Calculated properties

r2SCAN meta-GGA gives MoMn4Zn in F-43m a calculated VBM–CBM gap of 0.00 eV.
HSE06 hybrid DFT predicts that Li<sub>5</sub>S<sub>5</sub>U in No. 12 has a calculated VBM–CBM gap of 2.60 eV.